DFT results

formula & symmetry & case & functional & remark & b(⁹¹Zr) (axial hf coupling, A∥ = a + 2b) [MHz] \\
\hline
monoclinic ZrO$_{2}$ & P2$_{1}$/c & lanthanum at the zirconium position, charge +2, spin 3/2, about C1 symmetry, nucleus: Zr with 7 O at 2.03 to 2.33 Å, 9.43 Å from the atom with the most spin & r2SCAN on HSE06 geometries & a lower, rearranged state exists; the isotropic part lacks core polarization; in a test radical the isotropic part was over 25% off the all-electron value & -1.48 \\
HfZrO4 & Pc & Fe on Hf's site, polar orthorhombic phase, Hf and Zr in alternate (001) planes, charge +1, spin 5/2, about C1 symmetry, nucleus: Zr with 7 O at 2.03 to 2.25 Å, 3.31 Å from the atom with the most spin & DFT-HSE06 & hardly checked against measurements for such a metal; a lower, rearranged state exists; the isotropic part lacks core polarization & -0.34 \\